sapphire (alumina), H–Zr complex (Hᵢ–Zr_Al), charge +1, spin 1/2, about C1 symmetry, nucleus: Zr with 1 H at 1.93 Å and 6 O at 1.99 to 2.14 Å, part of the defect, 1.93 Å from the atom with the most spin by PBEsol on HSE06 geometries (remark: this charge is never the stable one) → quadrupole coupling eQVzz/h of ⁹¹Zr -3.41 MHz, net spin on the atom (in its Voronoi cell) 0.124 electrons
monoclinic zirconia, Cl–Al complex (Cl_O–Al_Zr), charge -1, spin 1/2, on the O site with 3 Zr at a mean 2.09 Å, about C1 symmetry, nucleus: Zr with 7 O at 2.07 to 2.27 Å, 3.19 Å from the atom with the most spin by PBEsol on HSE06 geometries (remark: not checked against measurements) → quadrupole coupling eQVzz/h of ⁹¹Zr -12.4 MHz
HZO (HfZrO₄) (Pc), Al–Al complex (Al_Hf–Al_Hf), polar orthorhombic phase, Hf and Zr in alternate (001) planes, charge -1, spin 1/2, about C1 symmetry, nucleus: Zr with 7 O at 2.05 to 2.35 Å, 3.52 Å from the atom with the most spin by DD-PBE0 on HSE06 geometries (remark: this charge is never the stable one) → quadrupole coupling eQVzz/h of ⁹¹Zr -27.3 MHz, net spin on the atom (in its Voronoi cell) -0.001 electrons
zirconium silicate (ZrSiO₄) (I4₁/amd), H–vacancy complex (Hᵢ–V_O), charge -2, spin 1/2, about C1 symmetry, nucleus: Zr with 1 H at 1.87 Å and 6 O at 2.23 to 2.66 Å, with the most spin by DD-PBE0 on HSE06 geometries (remark: not checked against measurements) → quadrupole coupling eQVzz/h of ⁹¹Zr -20.6 MHz